Simulation summary

BeF6Sn (Fm-3m) was studied in r2SCAN+rVV10, where its ΔEf equals -2.9 eV/atom.
Cs3Cr4O12 (R3) was studied in DFT-r2SCAN, where its ΔEf equals -2.1 eV/atom.
Within DFT-PBE, Cs3I9Lu2 (P-3m1) is found to have a ΔEf of -1.5 eV/atom.
CuGaI4 (I-4) was studied in r2SCAN+rVV10, where its ΔEf equals -0.5 eV/atom.